Calculated properties

GaN(0001), with NH2 on three in four of the top Ga atoms and NH3 on the rest, after adsorbing 1.0 HCl per nm², 1.05 nm² cell by HSE06//r²SCAN+rVV10 (remark: a rebuilt layer, which a real surface needn't reach; the polar slab has an unscreened field) → highest occupied level of the slab's upper half (relative to vacuum) -6.47 eV, lowest unoccupied level of the slab's upper half (relative to vacuum) -2.21 eV
In-Ga-O in the amorphous phase (In:Ga at. ratio 2:1), O atom (bonded to 4 In; 3.97 Å from the defect) at an O vacancy holding two H (charge 0; as two H on metals; the missing O was bonded to 4 In; nearest metals In at 2.2 Å, In at 2.2 Å, In at 2.3 Å, In at 2.4 Å and Ga at 3.7 Å) by r2SCAN meta-GGA (remark: not checked against measurements; a learned potential made the glass; with the core hole its sign may differ) → initial-state O 1s binding-energy shift (relative to its element's mean in the defect-free film) -0.43 eV, initial-state O 1s binding-energy shift (relative to the same atom without the defect) -0.02 eV
a single Ga adatom on Au(111) by r²SCAN+rVV10 (remark: this method missed its lab check on barriers; a lower route may have been missed) → barrier for exchange with a surface atom 0.393 eV
amorphous InGaZnO_x (In/Ga/Zn molar ratio 4/1/1), In atom (bonded to 6 O; 3.22 Å from the defect) at an O vacancy holding two H (charge +2; as one H on metal and a hydroxyl; the missing O was bonded to 3 In and 1 Zn; nearest metals In at 2.1 Å, In at 2.3 Å, Zn at 2.3 Å, In at 2.6 Å and Ga at 3.3 Å) by r2SCAN meta-GGA (remark: such values missed their lab check, which had only other elements; a learned potential made the glass; the sign means little, as η is near 1) → quadrupole coupling C_Q of ¹¹⁵In -242 MHz, field-gradient asymmetry η 0.95
ZnTe (F-43m), cleavage on the (100) plane, cut between atomic planes 1.53 Å apart, with Zn outermost on one side and Te on the other by HSE06 on r²SCAN geometries (remark: not checked against measurements; the clean faces are a reconstruction, which may need heat to form; may depend on the slab's thickness) → relaxed work of separation (both faces together, in the 1×1 cell) 2.55 J/m²
fcc Ni, monovacancy neighboring substitutional cobalt (VNi–CoNi), in the lowest form on its migration path by RPBE (remark: a rival form or path lies close; this method missed its lab check) → relaxation volume -3.9 Å³
wurtzite AlN (P63mc), Sc on Al's site next to a vacancy of N, charge 0, spin 1/2, about Cs symmetry, nucleus: Sc with 4 N at 2.08 to 2.88 Å, part of the defect and with the most spin by r²SCAN on HSE06 geometries (remark: transition-metal guests' couplings missed their lab check; the orbital term is left out, and may be large) → isotropic ⁴⁵Sc hyperfine coupling a 51.6 MHz, axial ⁴⁵Sc hyperfine coupling b (A∥ = a + 2b) 27.6 MHz
m-O2Zr, niobium replacing zirconium neighboring carbon replacing oxygen (NbZr–CO), charge 0, spin 1/2, on the O site with 4 Zr at a mean 2.21 Å, about C1 symmetry, nucleus: Zr with 6 O at 2.04 to 2.29 Å and 1 C at 2.38 Å, 2.38 Å from the atom with the most spin by r²SCAN on HSE06 geometries (remark: not checked against measurements; this charge is never the stable one) → quadrupole coupling eQVzz/h of ⁹¹Zr -21.3 MHz
wet-etch step in which OH⁻, with N(CH3)4⁺ present, breaks the Si-Si bond of Si(OH)F-Si on an edge of a ten-atom silicon cluster terminated by H (cluster model of the (100) Si face), in aqueous solution, 3 further explicit waters, etchant at 1 mol/L, its parts already together, associative path by ωB97M-V/C-PCM//B3LYP-D4 (remark: this method missed its lab check) → Gibbs energy of the reactant complex relative to the separated reactants (25 °C) -35.9 kJ/mol, Gibbs energy of the first transition state relative to the separated reactants (Si-O forms and 2 H transfers, 25 °C) 15.2 kJ/mol, Gibbs energy of the first intermediate relative to the separated reactants (adduct, 25 °C) -35.7 kJ/mol, Gibbs energy of the second transition state relative to the separated reactants (Si-Si breaks, 25 °C) -40.4 kJ/mol, Gibbs energy of the second intermediate relative to the separated reactants (with the bond broken and a new group on the center, 25 °C) -70.3 kJ/mol, Gibbs energy of the third transition state relative to the separated reactants (H transfer, 25 °C) -46.3 kJ/mol
hexagonal AlCTi2 (No. 194), decohesion between adjacent (10-10) planes, MAX-phase structure, a corrugated cut whose sides interlock by 0.88 Å, with Al outermost on both sides by r2SCAN meta-GGA (remark: r2SCAN probably overstates the clean faces' magnetism; this cut was chosen for its relaxed work, and a flat one may break fewer bonds) → traction (at a rigid opening of 1.05 Å) 23.5 GPa, traction (at a rigid opening of 1.4 Å) 15.6 GPa, traction (at a rigid opening of 1.9 Å) 6.92 GPa, traction (at a rigid opening of 2.6 Å) 2.48 GPa, traction (at a rigid opening of 3.6 Å) 1.02 GPa
amorphous InGaZnO_x (In/Ga/Zn molar ratio 3/1/1), O atom (bonded to 2 In, 1 Ga and 1 Zn; 3.56 Å from the defect) at an O vacancy with one H 2.8 Å away (charge -1; as H on metal; the missing O was bonded to 3 In; the metals nearest to the vacant site are In at 1.6 Å, In at 1.8 Å, In at 2.3 Å, In at 3.2 Å and Ga at 3.6 Å) by HSE06 on r²SCAN geometries (remark: such values missed their lab check; a learned potential made the glass; it may ionize in a larger cell; metals trap two of the electrons, and in HSE06 such forms are almost never as stable as charge +1; the sign means little, as η is near 1) → quadrupole coupling C_Q of ¹⁷O 2.95 MHz
α-cristobalite SiO2(101) with 4.9 single silanols per nm², reaction O-SiHMe2* + NH3 → O-SiMe2(NH2)* + H2 (co-reactant's ligand exchange; following O-H* + SiH2Me2 → O-SiHMe2* + H2; the grafted Si is bonded to one O of the surface), 1.63 nm² cell by HSE06-D3(BJ)//r²SCAN+rVV10 with a CCSD(T) cluster correction (remark: r2SCAN+rVV10 missed its lab check on barriers) → activation barrier (from the adsorbed state) 1.63 eV, transition-state energy (relative to the separated reactants) 0.97 eV, reverse barrier (from the adsorbed products) 1.89 eV